DFT results

According to PET-OMAD-S (machine-learned potential), Zr2SiGeO8 (space group I-4m2) has a shear modulus (VRH average) of 89.32 GPa, an E_Hill of 234.0 GPa, an ω_max(Γ) of the simulation cell of 950.0 1/cm, a mixing energy relative to ZrSiO4 and ZrGeO4 in the I41/amd structure of 5.696 meV per atom, a Poisson's ratio (Hill) of 0.310 and a polycrystalline longitudinal elastic wave velocity v_l of 8.027 km s⁻¹.